* FeB-type HfSi [Pnma]: r²SCAN N(E) within ~0.2 eV of E_F 0.208 states/eV per atom
* InScNBi [P3m1], (11-20) surface, 3.6 Å film: revPBE (remark: doubtful: the cells may differ in a second way, such as a distortion that only some of them made, so their differences needn't come from the stated change) N(E) within ~0.2 eV of E_F 0.538 states/eV per atom
* (11-20) NbMoN2 surface [P-6m2], 7.3-Å-thick slab: PBEsol N(E) within ~0.2 eV of E_F 0.410 states/eV per atom
* (10-10) Nb2CN surface [P-3m1], 10.4-Å-thick slab: LDA (VWN) N(E) within ~0.2 eV of E_F 0.388 states/eV per atom